First-principles data

| compound | system | method | remark | result |
|---|---|---|---|---|
| SiH$_2$I$_2$(ads) → SiH$_2$I(ads) + I(ads) on the Mo(111) surface | - | optB88-vdW//rev-vdW-DF2 | the same calculation in rev-vdW-DF2 missed its lab check; it probably has a faster way to split; no saddle, as the path falls straight to the products; a reactant or product has no intact minimum; further bonds break past the saddle | barrier along the proposed path, relative to the adsorbed reactant 0.27 eV; E$_{max}$(proposed path) − E(gas-phase reactant) -1.06 eV |
| reaction Ru(dmpd)2* → Ru(CH3C(CH)CHC(CH2)CH3)(dmpd)* + H* on Ru(0001) precovered with 5.0 H per nm² | 1.59 nm² cell, dmpd: 2,4-dimethylpentadienyl | RPBE//rev-vdW-DF2 | the search may have missed a lower arrangement of the layer; the barrier may be too low, as DFT didn't follow the whole path; no saddle, as the path falls straight to the products; the reactant is unbound in this method, so this means little | barrier along the proposed path, relative to the adsorbed reactant 0.84 eV |
| CHCCHCHC(a) → CCHCHC(a) + CH(a) on the iridium (111) surface | - | r2SCAN+rVV10//rev-vdW-DF2 | the same calculation in rev-vdW-DF2 missed its lab check; no saddle, as the path falls straight to the products | barrier along the proposed path, relative to the adsorbed reactant 0.95 eV |
| AlClI$_2$* → AlI$_2$* + Cl* on the Al-terminated Al$_3$Ta(110) surface | - | RPBE//rev-vdW-DF2 | no saddle was found on the path | barrier along the proposed path, relative to the adsorbed reactant 0.30 eV; E$_{max}$(proposed path) − E(gas-phase reactant) -1.26 eV |
| the reaction Ni(acac)2* → Ni(acac)* + acac* on Al/Ni-terminated NiAl(110) | acac: acetylacetonate | optB88-vdW//rev-vdW-DF2 | the same calculation in rev-vdW-DF2 missed its lab check; no saddle was found on the path | barrier along the proposed path, relative to the adsorbed reactant 0.24 eV; E$_{max}$(proposed path) − E(gas-phase reactant) -1.79 eV |
| AlH(CH$_3$)F* dissociation to Al(CH$_3$)F* + H* on the IrAl(110) surface exposing both Al and Ir | - | rev-vdW-DF2 | this method missed its lab check; a bond is so stretched that an adsorbate may be little more than its pieces; no saddle was found on the path | barrier along the proposed path, relative to the adsorbed reactant 0.21 eV |
| reaction Ta((CH3)3CN)N* → TaN* + (CH3)3CN* on N-terminated ε-TaN(10-11) | - | optB88-vdW//rev-vdW-DF2 | the same calculation in rev-vdW-DF2 missed its lab check; no saddle, and the path may rise further | barrier along the proposed path, relative to the adsorbed reactant 1.16 eV |
| elementary step SiF$_2$CH$_3$* + * → SiFCH$_3$* + F* on tetragonal MoSi$_2$(112) with Si termination | - | r2SCAN+rVV10//rev-vdW-DF2 | the same calculation in rev-vdW-DF2 missed its lab check; no saddle was found on the path | barrier along the proposed path, relative to the adsorbed reactant 0.33 eV |
| reaction Ru(CH3NC(CH3)NCH2)(Me-amd)* → Ru(Me-amd)* + CH3NC(CH3)NCH2* on Ru/Si-terminated CsCl-type RuSi(110) | Me-amd: N,N'-dimethylacetamidinate | r2SCAN+rVV10//rev-vdW-DF2 | the same calculation in rev-vdW-DF2 missed its lab check; no saddle, and the path may rise further | barrier along the proposed path, relative to the adsorbed reactant 1.03 eV |
| SiI$_2$* → SiI* + I* on the Si-terminated Mo$_3$Si(110) surface | - | r2SCAN+rVV10//rev-vdW-DF2 | the same calculation in rev-vdW-DF2 missed its lab check; no saddle, and the path may rise further | barrier along the proposed path, relative to the adsorbed reactant 0.03 eV; E$_{max}$(proposed path) − E(gas-phase reactant) -3.04 eV |
| SiClF$_2$* decomposition to SiF$_2$* + Cl* on the Si termination of C49-TiSi$_2$(021) in the a < c < b cell setting | - | r2SCAN+rVV10//rev-vdW-DF2 | the same calculation in rev-vdW-DF2 missed its lab check; no saddle was found on the path | barrier along the proposed path, relative to the adsorbed reactant 0.51 eV |
| reaction Ir(cyclo[C(CHCH3)CHCHCHCH])(cod)* → Ir(cod)* + cyclo[C(CHCH3)CHCHCHCH]* on Si-terminated IrSi(011) (axes b < a < c) | cod: 1,5-cyclooctadiene | rev-vdW-DF2 | this method missed its lab check; no saddle was found on the path | barrier along the proposed path, relative to the adsorbed reactant 0.30 eV |